{"compound": "first intermediate in the aqueous cleavage of the W-O bond of WO2(OH)-OWO2OH (a cluster model of WO3) by oxalic acid", "system": "3 further explicit waters, etchant at 1 mol/L, a path on which the metal first binds the new group; at this point: with the bond whole and a new group other than water on the metal", "method": "B3LYP-D4/C-PCM", "length of the W–O bond to the leaving group [Å]": 1.952}
{"compound": "the second intermediate in the aqueous cleavage of the W-O bond of WO2(OH)-OWO2OH (a cluster model of WO3) by HF2⁻", "system": "4 further explicit waters, etchant at 1 mol/L, a path on which the metal first binds the new group; at this point: with the bond whole and a new group other than water on the metal", "method": "B3LYP-D4/C-PCM", "length of the W–O bond to the leaving group [Å]": 1.899}